Calculated properties

compound, system, theory, remark, result
reaction Ru(C2H5)Cp(CO)2* → Ru(C2H5)(CO)2* + (Cp)* on Ru(10-15) precovered with 1.8 (Cp) per nm², cell cross-section 1.69 nm^2, RPBE//rev-vdW-DF2, "the barrier may be far too high, as the path may not begin at the reactant's lowest pose; DFT didn't follow the whole path", activation barrier from the adsorbed reactant 2.07 eV; energy of the transition state relative to the gas-phase reactant 1.53 eV
reaction Rh(MeCp)(chd)* → Rh(cyclo[C(CH2)CHCHCHCH])(chd)* + H* on Rh(211) precovered with 7.3 CO per nm², "1.78 nm² cell, chd: 1,3-cyclohexadiene", r²SCAN+rVV10//rev-vdW-DF2, "the same calculation in rev-vdW-DF2 missed its lab check on clean surfaces' barriers; the barrier may be too high, as the path starts above the reactants' lowest state; the slab's lower magnetic state isn't used", "activation barrier from the adsorbed reactant 0.32 eV; energy of the transition state relative to the gas-phase reactant -2.58 eV; energy of the transition state less that on the clean surface, both relative to the gas 0.69 eV"
the reaction AlCpCl* → Al(Cp)* + Cl* on Al/Ru-terminated RuAl(110), -, rev-vdW-DF2, "this method missed its lab check; an adsorbate's ring lies on the surface, and has nearly left its metal", activation barrier from the adsorbed reactant 0.42 eV
dissociation of adsorbed CH3OH into adsorbed CH2OH and H on I-precovered Mo(110) (6.2 I atoms per nm²), cell cross-section 1.12 nm^2, rev-vdW-DF2, this method missed its lab check on clean surfaces' barriers, "activation barrier from the adsorbed reactant 1.09 eV; reverse activation barrier from the separately adsorbed products 0.99 eV; energy of the transition state relative to the gas-phase reactant 0.57 eV; energy of the transition state less that on the clean surface, both relative to the gas 0.71 eV"
reaction acac* → CH3C(CH)O* + CH3CO* on Ir(100), acac: acetylacetonate, r²SCAN+rVV10//rev-vdW-DF2, the same calculation in rev-vdW-DF2 missed its lab check, activation barrier from the adsorbed reactant 0.40 eV
reaction SiH3N(CH3)2* → N(CH3)2* + SiH3* on Ni/Si-terminated NiSi(111) precovered with 1.7 CH2CHCH2 per nm², cell cross-section 1.16 nm^2, RPBE//rev-vdW-DF2, "an adsorbed state may be short-lived; the reactant is unbound in this method, so this means little", activation barrier from the adsorbed reactant 0.18 eV